Calculated properties

Q: What does the filling of voids (a learned potential's choice of filling) give for Ac1 Er6 Ir2 Po2 (Imm2) (element: F)?
A: The F atoms taken up per formula unit is 2.